{"formula": "hydroxylated m-HfO2(-111) with terminal and bridging OH coverages of 2.3 and 2.3 nm⁻²", "case": "surface O atom (bonded to H and Hf, and to Al of the adsorbate; 0.1 Å above the adsorbate-free surface's top heavy atom) beside the adsorbed product of the step O-H* + AlMe3 → O-AlMe2* + CH4, adsorbed at a surface density of 0.76 × 10¹⁴ per cm²", "xc": "r2SCAN ΔSCF on r2SCAN+rVV10 geometries", "remark": "its lab check passed, but had no case like this; the product may have lower forms", "EB(O 1s) (adsorbate-free surface E_vac = 0, calibrated to one experimental line) [eV]": 537.28, "O 1s relative binding energy (substrate line set to zero) [eV]": 2.08, "initial-state O 1s chemical shift referenced to the substrate signal [eV]": 0.73, "relaxation contribution to the O 1s chemical shift with respect to the substrate peak [eV]": 1.35}
{"formula": "amorphous In-Zn-O with In:Zn = 2:1", "case": "O atom (bonded to 4 In; 3.20 Å from the defect) at an O vacancy holding one H (charge +1; as H on metal; the missing O was bonded to 2 In and 1 Zn; nearest metals Zn at 1.8 Å, In at 2.1 Å, In at 2.6 Å, In at 3.7 Å and Zn at 3.8 Å)", "xc": "DFT-r2SCAN", "remark": "such values missed their lab check; a learned potential made the glass; includes a lasting rearrangement of the glass", "¹⁷O quadrupolar coupling constant C_Q [MHz]": 1.75, "asymmetry ηQ of the quadrupole coupling tensor": 0.47}
{"formula": "Ga2O3", "sg": "R-3c", "case": "corundum-type structure, in tension along [2-1-10], other stresses relaxed", "xc": "DFT-r2SCAN", "remark": "past the first instability in r2SCAN", "smallest gallium–oxygen separation at maximum stress between atoms that were neighbours at zero strain [Å]": 1.88, "maximum Ga–O bond length at peak stress (bonds as defined in the unstrained crystal) [Å]": 2.38}
{"formula": "3C-carborundum", "case": "Mo interstitial defect, in the lowest-lying minimum on its diffusion path", "xc": "DFT-r2SCAN", "remark": "not checked against measurements", "principal value of the isotropic elastic dipole tensor, P, for q = 0 (positive = expansive) [eV]": 27.0}
{"formula": "Sn_Cu substitutional defect at the θ-CuAl2 (211) twin interface", "case": "with 1.36 solute atoms per square nanometre", "xc": "DFT-r2SCAN", "remark": "not checked against measurements; may include another fault beside the boundary; a lower, rearranged form isn't counted", "segregation energy at the most favorable site relative to the corresponding bulk CuAl2 site, negative if segregating [eV]": -0.38}
{"formula": "amorphous In-Ga oxide (In:Ga = 1:1)", "case": "Ga atom (bonded to 5 O; to 4 O without the defect; 2.48 Å from the defect) at interstitial H (charge -1; as a hydroxyl; nearest metals Ga at 2.3 Å, Ga at 2.5 Å, In at 2.6 Å, Ga at 2.6 Å and In at 2.9 Å)", "xc": "LAK on r2SCAN geometries", "remark": "such values missed their lab check; a learned potential made the glass; metals trap two of the electrons, and in HSE06 such forms are almost never as stable as charge +1; includes a lasting rearrangement of the glass", "⁷¹Ga quadrupolar coupling constant C_Q [MHz]": 22.1}
{"formula": "rock salt AlN with Mg on 25% of the cation sites and V on 12.5% of the cation sites", "case": "stress-free, one quasi-random Al30Mg12V6N48 cell", "xc": "r2SCAN+rVV10", "remark": "this method missed its lab check", "E − Ewz [meV per formula unit]": 119.9}
{"formula": "LaCl3 (10-10)", "case": "reaction LaI* + Cl* + HI(g) → LaI2* + HCl(g) at a top La atom (originally bonded to 8 Cl), 1.96 nm² surface cell", "xc": "r2SCAN+rVV10", "remark": "not checked against measurements", "ligand uptake energy (negative = exothermic) [eV]": -0.04}
{"formula": "near-interface H interstitial in Al2O3/Si(001)", "case": "0.0 Å into the amorphous Al2O3 from interface 2, the lower (001) face of Si against Al2O3, bonded to 1 Si at charge +1, bonded to 1 Si at charge -1", "xc": "DFT-HSE06", "remark": "one site in one model; a metastable level; its rebonding leaves an atom further out short of a bond; this method missed its lab check", "E(+1/0) − EV, with EV of Si [eV]": 0.99, "E_CBM(Si) − ε(+1/0) [eV]": 0.14, "ε(+1/0) − E_VBM, a-Al2O3 [eV]": 4.41, "depth of the (+1/0) defect level below the conduction band edge of amorphous Al2O3 [eV]": 1.03}
{"formula": "amorphous In-Ga-Zn oxide (In:Ga:Zn = 2:1:2)", "case": "Ga atom (bonded to 4 O at 1.84 to 1.90 Å), defect-free, quenched sample 5", "xc": "r2SCAN with semicore states", "remark": "such values missed their lab check; a learned potential made the glass", "⁷¹Ga quadrupolar coupling constant C_Q [MHz]": 25.4}
{"formula": "surface step Ir(CH2CHCH2)(CO)3* + O* → Ir(CO)3* + CH2CH(CH2)O* on the (100) face of iridium", "xc": "RPBE//rev-vdW-DF2", "remark": "no saddle was found on the path", "activation energy along the proposed path, from separately adsorbed reactants [eV]": 2.26}
{"formula": "beta-trisilicon tetranitride", "case": "C-Mg pair (C_N–Mg_Si), charge 0, spin 1/2, on the N site with 3 Si at a mean 1.73 Å, about C1 symmetry, nucleus: Si with 4 N at 1.63 to 1.99 Å, 2.9 Å from the atom with the most spin", "xc": "DFT-HSE06", "remark": "the isotropic part lacks core polarization", "isotropic ²⁹Si hyperfine parameter A_iso [MHz]": -30.6, "anisotropic part b of the silicon-29 hyperfine interaction (where A∥ = a + 2b) [MHz]": -4.05}
{"formula": "gas-phase ligand-exchange reaction VOCl3 + AlH(CH3)2 → VH(O)Cl2 + Al(CH3)2Cl", "xc": "PBE0-D3(BJ)//ωB97X-D3(BJ)", "remark": "not checked against measurements", "ΔH of reaction at 298 K [kJ/mol]": -36.9}
{"formula": "amorphous In-Ga-Zn oxide (In:Ga:Zn = 1:1:4)", "case": "O atom (bonded to 4 Zn; 3.47 Å from the defect) at an O vacancy (charge 0; the missing O was bonded to 3 Zn; nearest metals Zn at 1.6 Å, Zn at 1.7 Å, Zn at 2.1 Å, Zn at 3.0 Å and Zn at 3.0 Å)", "xc": "DFT-r2SCAN", "remark": "not checked against measurements; a learned potential made the glass; with the core hole its sign may differ", "initial-state chemical shift of the O 1s binding energy from its mean in the defect-free film [eV]": 0.18, "initial-state chemical shift of the O 1s XPS binding energy from the same atom's defect-free value [eV]": 0.09}
{"formula": "the third transition state in the aqueous oxidation of the Ge-Si bond of Ge(SiH3)2(OH)-SiH3 (a cluster model of SiGe) by H2O2 with HF", "case": "3 further explicit waters, etchant at 1 mol/L, its parts already together, multistep oxidation; at this point: Ge-O forms, O-O breaks and 3 H transfers", "xc": "B3LYP-D4/C-PCM", "Ge–Si_LG distance (LG: leaving group) [Å]": 4.234, "magnitude of the imaginary vibrational frequency [cm-1]": 473, "Ge···O distance for the bond being formed [Å]": 2.601, "attack angle relative to the bond to the leaving group [°]": 54}
{"formula": "diamond cubic elemental silicon", "sg": "Fd-3m", "case": "Ga-Ni pair (Ga_Si–Ni_i), charge 0, spin 1/2, about Cs symmetry, nucleus: Ga with 4 Si at 2.36 to 2.55 Å and 1 Ni at 2.37 Å, part of the defect, 2.37 Å from the atom with the most spin", "xc": "DFT-HSE06", "remark": "the isotropic part lacks core polarization", "smallest-magnitude principal value of the ⁶⁹Ga hyperfine tensor [MHz]": -28.8, "intermediate-magnitude principal value of the ⁶⁹Ga hyperfine tensor [MHz]": -33.4, "largest-magnitude principal value of the ⁶⁹Ga hyperfine tensor [MHz]": 72.1}
{"formula": "reaction Ru(CH3CH)Cp(CO)2* → RuCp(CO)2* + CH3CH* on Ru(10-11)", "xc": "rev-vdW-DF2", "remark": "a lower path, on which other bonds change too, may exist", "rigid-slab imaginary frequency at the first-order saddle point, given as a positive number [cm-1]": 139, "change in forward activation energy on including zero-point energy [eV]": -0.06}
{"formula": "Si2H6 adsorbed on Ni-terminated δ-Ni2Si(100) (axes b < a < c) precovered with 2.9 PF3 per nm²", "case": "1.05 nm² cell", "xc": "optB88-vdW//rev-vdW-DF2", "remark": "the same calculation in rev-vdW-DF2 missed its lab check on clean surfaces; the layer rearranges into a higher form than its reference, and a lower one may exist; it may split as it lands", "chemisorption or physisorption energy (negative if bound) [eV]": -2.55, "shift in adsorption energy vs. the clean surface (positive if weaker) [eV]": 0.16}
{"formula": "bare C54-TiSi2(001)", "case": "surface Ti atom (bonded to H and 7 Si, and to Si of the adsorbate; 0.1 Å above the adsorbate-free surface's top heavy atom) beside intact adsorbed SiH3Cl, coverage 0.64 per nm²", "xc": "PBEsol ΔSCF on r2SCAN+rVV10 geometries", "remark": "its lab check passed, but had no case like this; the thin slab distorts; the surface is metastable, as it has a lower form; at best metastable, as a reacted form is lower", "Ti 2p3/2 relative binding energy (substrate line set to zero) [eV]": 0.47}
{"formula": "single In adatom at a type-A step edge (square microfacet) of Au(111)", "xc": "transition-state theory on r2SCAN+rVV10", "remark": "this method missed its lab check on barriers; only a scale, as the barrier is under 3 kT", "rate constant k(25 °C) per path for terrace hops [s⁻¹]": 5.8e+10, "rate constant k(100 °C) per path for terrace hops [s⁻¹]": 1e+11, "rate constant k(250 °C) per path for terrace hops [s⁻¹]": 2e+11, "rate constant k(400 °C) per path for terrace hops [s⁻¹]": 2.8e+11}
{"formula": "amorphous In-Ga-O with In:Ga = 1:5", "case": "In atom (bonded to 5 O and 1 H; to 5 O without the defect; 2.19 Å from the defect) at interstitial H (charge -1; as H on metal; nearest metals Ga at 1.5 Å, In at 2.2 Å, Ga at 2.7 Å, Ga at 3.1 Å and Ga at 3.2 Å)", "xc": "DFT-r2SCAN", "remark": "such values missed their lab check, which had only other elements; a learned potential made the glass; usually not the lowest form at this charge", "¹¹⁵In quadrupolar coupling constant C_Q [MHz]": -224, "asymmetry ηQ of the quadrupole coupling tensor": 0.80}
{"formula": "cobalt metal", "sg": "Fm-3m", "case": "solute Ag on the (111) surface, hcp-site silver adatoms on the 11.3 Å wide terraces of non-reconstructed vicinal (332), spaced 7.3 Å apart parallel to the close-packed B step with triangular microfacets", "xc": "DFT-PBEsol", "remark": "converged only to about 0.04 eV", "WF shift vs. the pristine surface [eV]": -0.52}
{"formula": "baddeleyite (zirconium(IV) oxide)", "case": "Cl-F pair (Cl_O–F_i), charge -1, spin 1/2, on the O site with 3 Zr at a mean 2.09 Å, about C1 symmetry, nucleus: Zr with 7 O at 2.04 to 2.35 Å and 1 Cl at 3.26 Å, 4.01 Å from the atom with the most spin", "xc": "DD-PBE0 on HSE06 geometries", "integrated spin magnetization in the atom's Voronoi volume [electrons]": 0.027}
{"formula": "gaseous PhCOOH", "case": "name: benzoic acid", "xc": "binary-encounter-Bethe (BEB) theory on G0W0 levels//ωB97X-D3(BJ)", "remark": "not checked against measurements", "k_ion (Maxwellian electrons, kBT = 2 eV) [m³/s]": 4.3e-16, "k_ion (Maxwellian electrons, kBT = 3 eV) [m³/s]": 3.5e-15, "k_ion (Maxwellian electrons, kBT = 5 eV) [m³/s]": 2.3e-14, "k_ion (Maxwellian electrons, kBT = 10 eV) [m³/s]": 1.2e-13}
{"formula": "Si-N bond breaking by acid hydrolysis (H3O⁺ in water, Si3N4 cluster model Si(NH2)3-NH2)", "case": "no further explicit waters, etchant at 1 mol/L, an alternative to the lowest path found, associative path", "xc": "ωB97M-V/SMD//B3LYP-D4", "remark": "this method missed its lab check; with so few waters the barrier may be far off; ωB97M-V's Si-N barriers are far below those from measured etch rates", "Gibbs energy of activation at 25 °C taken as the largest increase from the reactants or any preceding minimum [kJ/mol]": 62.7}
{"formula": "surface reaction CCHCC* → CCHC* + C* on HfSi(210) terminated by silicon (axes b < c < a)", "xc": "rev-vdW-DF2", "remark": "not checked against measurements; the surface itself rearranges", "energy change of the surface reaction, each species adsorbed on its own [eV]": 0.29}
{"formula": "splitting of surface-bound MoO2Br2 into adsorbed MoOBr2 and one oxygen adatom on the silicon-terminated (110) face of Mo3Si precovered with 17.7 molybdenum atoms per square nanometer", "case": "surface cell area 1.35 nm²", "xc": "RPBE//rev-vdW-DF2", "remark": "the barrier may be too high, as the path starts above the reactants' lowest state", "transition-state energy referenced to the vapour-phase reactant [eV]": -5.12}
{"formula": "substoichiometric antipolar Pbca Hf0.5Zr0.5O2 missing 3.12% of its oxygen atoms, with the vacancies uncompensated", "case": "film constrained in plane to the (111) net of the polar phase, biaxially strained by 0%, own lowest-energy orientation, alloy modeled by one Hf16Zr16O62 SQS", "xc": "HSE06 on r2SCAN+rVV10 geometries", "remark": "not checked against measurements", "theoretical E_gap (counting any defect levels) [eV]": 2.43}
{"formula": "α-cristobalite SiO2(101) with 4.9 single silanols per nm²", "case": "etch step (*O)3SiF + H2O(g) → (*O)2SiF(OH) + *OH (H2O breaking the Si-O back bond; biaxially strained by -4%), 1.50 nm² cell", "xc": "HSE06-D3(BJ)//r2SCAN+rVV10", "remark": "not checked against measurements", "energy change on adsorption of the intact reactant (negative if bound) [eV]": -0.66, "E_rxn (product minus isolated reactants) [eV]": -0.24}
{"formula": "O-doped BP (F-43m, 3.12% of P sites substituted, 1.3×10²¹ cm⁻³)", "case": "periodic doping, neutral charge state, lattice vectors held at pristine r2SCAN values, 3m symmetry at the dopant, SOC off", "xc": "TASK on r2SCAN geometries", "remark": "not checked against measurements", "EV(doped) − EV(undoped) with the host cores aligned [eV]": -0.148, "fraction of spectral weight preserved at the valence band edge [%]": 79, "oxygen character of the valence band edge [%]": 1.8, "VBM spin splitting (minority − majority) [eV]": 0.068, "host-core-aligned shift of the conduction band minimum (CBM) with doping [eV]": 0.073, "retained spectral weight at the conduction band minimum (CBM) [%]": 89}
{"formula": "zinc-blende aluminium antimonide", "case": "Zn interstitial defect, neutral charge state", "xc": "r2SCAN + T-matrix and Boltzmann transport", "remark": "this method missed its lab check", "κ_lat(300 K) at a defect concentration of 1×10¹⁷ cm⁻³ [W/(m·K)]": 62.6, "lattice component of the thermal conductivity at 300 K with 1 × 10¹⁸ defects per cm³ [W/(m·K)]": 61.0, "lattice thermal conductivity at 300 K for a defect concentration of 1 × 10¹⁹ cm⁻³ [W/(m·K)]": 50.4, "lattice thermal conductivity κL (300 K, 1e20 defects/cm³) [W/(m·K)]": 25.5, "lattice thermal conductivity at 300 K for a defect concentration of 1 × 10²¹ cm⁻³ [W/(m·K)]": 9.13}
{"formula": "ZrC", "sg": "Fm-3m", "case": "Bi migration by the vacancy mechanism, on Zr's site, paired with a vacancy of Zr, rich limits set by the pure elements or spontaneous vacancies, ignoring other compounds", "xc": "DFT-r2SCAN", "remark": "this method missed its lab check; an upper bound; a lower path may be missing; diffusion in real samples may be far faster", "diffusion activation energy at the equilibrium vacancy concentration under Zr-rich conditions [eV]": 9.93, "diffusion activation energy at the equilibrium vacancy concentration under C-rich conditions [eV]": 8.78}